Crystal  Space group  Theory  Calculated absorption edge offset above E$_{g}$ [eV]  Direct optical absorption onset E$_{onset}$ at 10 μm⁻¹ [eV]  Direct optical absorption coefficient α at λ = 589 nm [per μm]  η$_{max}$ of an ideal 0.5 μm thick solar cell (direct transitions only) [%]
Y$_{3}$Ag$_{4}$AsS$_{8}$  R-3m  r2SCAN shifted to the HSE06 gap  0.42  2.35  4.5  21.8